DFT results

KGa3 (space group I-4m2), (110) surface / DFT (r2SCAN) / surface energy: 0.58 J/m^2
Cd4OSe3 (space group P-43m) / hybrid DFT (HSE06) / calculated smallest direct gap: 0.78 eV / calculated band gap including spin-orbit coupling: 0.67 eV / crystallographic density Dx: 5.79 g cm⁻³ / signed distance to the hull of all other phases (positive above): 79 meV/atom
MgHg2Te3 (space group Cc) / r²SCAN+rVV10 / lattice thermal conductivity along the a axis at 300 K from the Boltzmann transport equation with r2SCAN: 0.43 W/mK / b-axis κl at T = 300 K obtained by solving the BTE with the r²SCAN functional: 0.40 W/mK / lattice thermal conductivity κL in the c direction at 300 K from the phonon BTE with the r2SCAN functional: 0.50 W/mK / phonon mean free path at 50% cumulative lattice thermal conductivity at 300 K (BTE, r2SCAN): 21.2 nm / r2SCAN-BTE orientationally averaged lattice thermal conductivity at 300 K in the isotopically pure limit: 0.44 W/mK / four-phonon contribution to the total scattering rate of heat-carrying phonons at 300 K (BTE, r2SCAN): 36.3 %
K2Al2Sb2O7 (space group P-3m1) / r²SCAN0 / heat of formation: -2.35 eV per atom
Hf3AsN (space group Cmcm) / Meep, on r²SCAN / wire grid polarizer contrast ratio at 365 nm: 23.0 dB / wire-grid polarizer transmittance at 365 nm: 65 %
ZnSnSbP (space group I212121), temperature: 300 / r²SCAN+rVV10 / lattice thermal conductivity κL in the c direction at 300 K from the phonon BTE with the r2SCAN functional: 10.86 W/mK
CaMgPd (space group Pnma) / DFT (r2SCAN) / ratio of the second-largest to the largest principal plasma energy: 0.94 / total solar absorptance of a smooth, flat surface: 30 % / luminous transmittance in daylight (200 nm film): 0.00 % / plasmonic quality factor −ε1/ε2 at 555 nm: 1.20 / reflectivity at 555 nm: 70 % / absolute reflectance anisotropy between polarizations at 555 nm: 3 points
Mn2O(BO3) (space group P21/c) / PBEsol, on the structure from r²SCAN+U / electronic part of the relative permittivity from the PBEsol functional: 7.05
TlBrF (space group Pm) / AMSET without the carriers' screening of phonons (r²SCAN's bands fitted to HSE06's, with spin-orbit coupling) / p-type carrier mobility at 900 K computed with AMSET: 1 cm²/(V s) / maximum p-type power factor at 900 K from AMSET: 1.1 μW/(cm K²) / Seebeck coefficient calculated with AMSET at 900 K and a hole concentration of 10¹⁹ cm⁻³: 476 μV/K / p-type zT_max at 900 K for an assumed κ_lat: 0.09 / hole mobility μh at 900 K along the second-highest-mobility axis (AMSET): 0.0 cm²/(V s) / Fröhlich scattering rate for holes in the pristine material at 900 K: 1439.1 per ps
marcasite-type NiSe2 (space group Pnnm), (001) surface, no spin / DFT (PBEsol) / surface energy: 0.52 J/m^2
Cu5As2 (space group Ibam) / r²SCAN+rVV10, from the optical spectrum / free-carrier plasma energy: 4.87 eV
Mg3Ga2Se6 (space group R3) / r²SCAN+rVV10 / calculated smallest direct gap: 1.82 eV
GaGeO3 (space group P-31m), (11-20) facet / DFT (r2SCAN) / surface energy: 1.13 J/m^2
BaCuScS3 (space group Cmcm) / r²SCAN+rVV10 / shear elastic modulus: 42 GPa / Young's modulus: 104 GPa
GaSi2Sb (space group I-42d) / r²SCAN+rVV10 / crystallographic density Dx: 4.26 g cm⁻³ / signed distance to the hull of all other phases (positive above): 214 meV/atom / atomisation energy per atom: 3.75 eV per atom
CrB-type VB / DFT (PBEsol) / phonon-limited resistivity along the most conductive direction at 300 K: 7.93 uOhm cm / maximum-to-minimum directional resistivity ratio: 1.51 / phonon-limited electrical resistivity at 77 K from the Ziman formula: 0.31 uOhm cm / temperature coefficient of the phonon-limited resistivity at 300 K: 0.496 % per K / τ_Drude(300 K): 30.8 fs / ħω_p (PBEsol): 4.20 eV
La2ZnTi3O10 (space group I-4m2) / G₀W₀@r²SCAN (with r²SCAN's spin-orbit coupling added) / calculated min. direct gap (G0W0, incl. SOC): 4.27 eV / calculated G0W0+SOC direct–fundamental gap difference: 0.25 eV
P4S3 (space group Pnma) / r²SCAN+D4 / incompressibility: 9 GPa [measured: P4S3 (α, Pnma): bulk modulus = 5.9 GPa (298 K, isothermal)]
SrSCl (space group Immm) / AMSET without the carriers' screening of phonons (r²SCAN's bands fitted to HSE06's, with spin-orbit coupling) / p-type carrier mobility at 600 K computed with AMSET: 1 cm²/(V s) / maximum p-type power factor at 600 K from AMSET: 1.6 μW/(cm K²) / Seebeck coefficient calculated with AMSET at 600 K and a hole concentration of 10¹⁹ cm⁻³: 492 μV/K / p-type zT_max at 600 K for an assumed κ_lat: 0.09 / hole mobility μh at 600 K along the second-highest-mobility axis (AMSET): 1 cm²/(V s) / Fröhlich scattering rate for holes in the pristine material at 600 K: 985.6 per ps
Ge2Se3 (space group R-3m) / vdW-DF3-opt2 / mean atomic volume: 22.1 Å^3/atom
Zn3ScAlO6 (space group R3m) / hybrid DFT (HSE06) / calculated band gap Eg: 3.90 eV
SrCaTi2O6 (space group Pmc21), (100) surface / DFT (r2SCAN) / surface energy: 1.24 J/m^2
NdAg8Zn4 (space group I4/mmm) / phonons alone in r²SCAN, at 300 K / electron mean free path λ at 300 K (r2SCAN): 9.0 nm
Cs4In2S5 (space group P-1) / r²SCAN+rVV10 / crystallographic density Dx: 4.06 g cm⁻³ / signed distance to the hull of all other phases (positive above): 0 meV/atom / atomisation energy per atom: 3.44 eV per atom